{"compound": "MnRu2As", "space_group": "Fm-3m, No. 225", "method": "PBEsol", "formation energy per atom [eV atom⁻¹]": -0.10}
{"compound": "Ti2ZnN MAX phase", "system": "Ni_Zn, substituted fraction x = 1/8", "method": "r2SCAN", "lattice parameter a [angstrom]": 2.993, "c [angstrom]": 13.26, "⟨d⟩ from the doped site to its 12 NNs [angstrom]": 2.860, "volumetric strain based on volume per atom [%]": -1.181}
{"compound": "Ca2PbBr6", "space_group": "P-31m, No. 162", "method": "HSE12", "theoretical energy gap [eV]": 4.83}
{"compound": "VPt5Ni6", "space_group": "Immm, No. 71", "system": "neutral vanadium on the platinum site (site 2 of 3), 36 atoms per supercell", "method": "r2SCAN", "mean outward NN displacement Δr around the defect [angstrom]": -0.051, "max. displacement of host atoms [angstrom]": 0.093}
{"compound": "MgFeCr4O8", "space_group": "Imm2, No. 44", "system": "v_Cr (q = 0) (site 1 of 2), 28 atoms per supercell", "method": "PBEsol", "mean outward NN displacement Δr around the defect [angstrom]": 0.181, "max. displacement of host atoms [angstrom]": 0.240}
{"compound": "CdHg3ZnTe5", "space_group": "Imm2", "system": "(100) surface, 6.8 Å film", "method": "HSE06", "ionization potential (IP) [eV]": 5.39}
{"compound": "YZrCu4Si4", "space_group": "P4/mmm", "method": "r2SCAN", "K0 [GPa]": 139}
{"compound": "AuAg4", "space_group": "R-3m", "method": "HSE06", "density of states within about 0.2 eV of the Fermi energy [states/eV per atom]": 0.225}